PET-OMAD-S (machine-learned potential) run on Ti4Rh5Al (space group P4/mmm) finished: atomic volume = 14.2 Å3/atom
HSE06 hybrid DFT run on In3P2As (space group C2), (100) surface, 6.3 Å film finished: theoretical smallest valence-to-conduction band gap at the same k-point = 1.241 eV
PET-OMat-S (machine-learned potential) run on CoNiAs (space group F-43m), (110) face, d_slab = 7.6 Å finished: surface energy σ = 1.36 J m-2
r2SCAN meta-GGA run on Ti4Ni3 (space group R-3) finished: lattice parameter a = 11.42 Å, c = 5.113 Å
r2SCAN meta-GGA run on MgCdSSe (space group Pmn21), (100) surface, 10.4 Å film finished: valence band maximum below the vacuum level = 6.30 eV
HSE06 hybrid DFT run on TaMo (space group C2/m), (010) face, d_slab = 4.5 Å finished: work function Φ = 4.57 eV
HSE06 hybrid DFT run on Nb5Ni (space group Cmmm) finished: electronic DOS in a window of about ±0.2 eV centered on the Fermi energy = 0.744 states/eV per atom
DFT-LDA run on HfZr2NbS8 (space group C2/m), nanosheet, 2-layer finished: electronic DOS in a window of about ±0.2 eV centered on the Fermi energy = 0.304 states/eV per atom
HSE06+D3 run on zirconium disulphide (space group R-3m), nanosheet, 2-layer finished: theoretical bandgap energy = 1.89 eV [experiment: bulk ZrS2 (C6, P-3m1): band gap 1.68 eV (indirect)]
DFT (PBEsol) run on LaY2Ni2Au2 (space group P-1) finished: theoretical bandgap energy = 0.00 eV
r2SCAN meta-GGA run on D03 Cu3Al finished: electronic DOS in a window of about ±0.4 eV centered on the Fermi energy = 0.262 states/eV per atom
HSE12s run on Pd7Ag6 (space group R-3m), (10-11) face, d_slab = 4.4 Å finished: work function Φ = 4.46 eV